Calculated properties

Pd5Ru (space group P-62m) by r2SCAN+rVV10 => V/N 14.5 Å^3/atom
RhNi3Mn2Sc2 (space group Fmmm) by optB86b-vdW (remark: doubtful: it includes the strain energy of another functional's geometry) => alloy formation enthalpy from the P4/mmm parent compounds ScMnRh2 and ScMnNi2 -2.092 meV atom⁻¹
Ga2BN2P (space group Imm2) by r²SCAN => calculated electronic band gap 1.65 eV
Mg3GeTe4 (space group I-42m) by GGA-PBEsol => E_f -0.54 eV/atom
GaLiNa2I4 (space group I4/mmm) by r²SCAN => crystallographic density D_x 3.979 g/cc, mean nearest-neighbour distance 3.108 Å, a 6.437 Å, c-axis lattice parameter 12.70 Å, average distance from Na to its 6 nearest neighbors 3.207 Å, average distance from Li to its 6 nearest neighbors 3.140 Å
PbSnTl2Te3 (space group Cm) by LDA (remark: doubtful: the gap is so narrow that the bands may be inverted) => hole conductivity effective mass (directional harmonic mean) 0.141 m_0
Sb2Te2O7 (space group C2/m) by HSE06+BSE => exciton binding energy (lowest direct state) 0.626 eV, n(589 nm) with excitonic effects 2.300
Al2CS (space group I-42d) by LDA => calculated electronic band gap 1.55 eV
B20 AlPt, -0.8% biaxial strain in the (111) plane by GGA-PBEsol => minimum optical phonon frequency ω_min at the Γ point (imaginary modes negative) 100.8 cm⁻¹
K4IBrCl2F4 (space group Amm2) by TASK (remark: doubtful) => CBM effective mass 6.51 m_0
ZnHg2MgCd2S6 (space group Cm), -3% biaxial strain in the (001) plane by HSE => calculated electronic band gap 1.82 eV
NbSi4C5 (space group I-4) by WC => average DOS within approximately ±0.2 eV of the Fermi level 0.349 states/eV per atom
WTiC2 (space group R3m) by HSE => minimum optical phonon frequency ω_min at the Γ point (imaginary modes negative) 210.1 cm⁻¹
GaRh2Ti (space group I4/mmm) by GGA-PBEsol => electron-phonon resistivity at 300 K 22.0 μΩ·cm
TlKRb2Br4 (space group P2/m) by N12 => minimum optical phonon frequency ω_min at the Γ point (imaginary modes negative) 30.83 cm⁻¹, mean high-frequency relative permittivity 2.856, directionally averaged long-wavelength refractive index 1.690
silicon (Si) (space group Ia-3), -2.4% biaxial strain in the (001) plane by WC => total energy per atom referenced to zero strain 12.94 meV atom⁻¹, average in-plane stress (tensile positive) -5.036 GPa